DFT results

dissociation of adsorbed HCOOH into adsorbed CHOH and O on the Ir(211) surface precovered with 1.6 MeCp ligands per nm², slab cell with a surface area of 1.82 nm² by harmonic transition-state theory on RPBE//rev-vdW-DF2 → log10(k$_{1}$/s⁻¹), forward step, T = 200 °C 6.2, log10(k$_{1}$/s⁻¹), forward step, T = 300 °C 7.3, log10(k$_{1}$/s⁻¹), forward step, T = 400 °C 8.1, log10 k$_{b}$ (s⁻¹ per site, unit coverages) at 300 °C 2.2
reaction chd* → cyclo[CH2CHCHCHCHCH]* + H* on Mo(110) precovered with 1.7 PhEt per nm², 1.75 nm² cell, PhEt: ethylbenzene, chd: 1,3-cyclohexadiene by harmonic transition-state theory on rev-vdW-DF2 (remark: this method missed its lab check on clean surfaces' barriers; the layer rearranges into a higher form than its reference, and a lower one may exist; the search may have missed a lower arrangement of the layer; may be too fast, as any rise to the separated fragments isn't counted) → log10(k$_{1}$/s⁻¹), forward step, T = 200 °C 11.1, log10(k$_{1}$/s⁻¹), forward step, T = 300 °C 11.5, log10(k$_{1}$/s⁻¹), forward step, T = 400 °C 11.8
surface reaction COOH* → CO* + OH* on the Si termination of HfSi(210) indexed with b < c < a by harmonic transition-state theory on r2SCAN+rVV10//rev-vdW-DF2 (remark: the same calculation in rev-vdW-DF2 missed its lab check on barriers) → log10(k$_{1}$/s⁻¹), forward step, T = 200 °C 10.3, log10(k$_{1}$/s⁻¹), forward step, T = 300 °C 10.9, log10(k$_{1}$/s⁻¹), forward step, T = 400 °C 11.2, log10 k$_{b}$ (s⁻¹ per site, unit coverages) at 300 °C -0.1
reaction CH3C(C)C(C)CH3* → 2 CH3CC* on Ru/Si-terminated CsCl-type RuSi(110) precovered with 14.4 Si per nm², slab cell with a surface area of 0.97 nm² by harmonic transition-state theory on RPBE//rev-vdW-DF2 (remark: the surface itself rearranges; the layer rearranges into a higher form than its reference, and a lower one may exist; the barrier may be too low, as DFT didn't follow the whole path) → log10(k$_{1}$/s⁻¹), forward step, T = 200 °C -16.3, log10(k$_{1}$/s⁻¹), forward step, T = 300 °C -10.5, log10(k$_{1}$/s⁻¹), forward step, T = 400 °C -6.4